Crystal, System, Method, Remark, "Energy to release F into an interstitial site 4.8 Å into Al0.25Ga0.75N, Fermi level mid-gap in Al0.25Ga0.75N [eV]", "Binding energy of F (positive for bound) referenced to the F interstitial 4.8 Å deep in Al0.25Ga0.75N, EF at the conduction-band minimum of Al0.25Ga0.75N [eV]"
"interfacial N dangling bond backed by three Ga, with F added, in SiO2 on the polar faces of Al0.25Ga0.75N", "1.1 Å into the Al0.25Ga0.75N from interface 2, the N face, (000-1), of Al0.25Ga0.75N against SiO2", hybrid DFT (HSE06), "one site in one model; the site was built around H, so may be tight; a lower structure may be missing; the passivant doesn't stay bonded at the defect; the defect moves or rebonds away from this site; not checked against measurements", 1.09, 0.65